First-principles data

Task: estimate the PET-OMat-S (machine-learned potential) result for Pt2In3Ga [Pn-3m].
Answer: bulk elastic modulus 88 GPa

Task: estimate the DFT-PBEsol result for RuRhCoAl [P3m1].
Answer: bulk elastic modulus 228 GPa

Task: estimate the PET-MAD-S 1.6+D3(BJ) (machine-learned potential) result for Fr3YLu2S6 [C2/m].
Answer: bulk elastic modulus 45 GPa

Q: What does PET-OMat-S (machine-learned potential) give for Ti2MnF9 [P-3m1]?
A: The bulk elastic modulus is 81 GPa.

Q: What does PET-OMAD-S (machine-learned potential) give for Ru4Rh5 [I4/mmm]?
A: The bulk elastic modulus is 291 GPa.

Q: What does DFT-PBEsol give for GaBiTe2 [R-3m]?
A: The bulk elastic modulus is 39 GPa.

Task: estimate the DFT-PBEsol result for K3YCl6 [R-3].
Answer: bulk elastic modulus 16 GPa

Q: What does DFT-PBEsol give for PdNiIn2 [Fm-3m]?
A: The bulk elastic modulus is 138 GPa.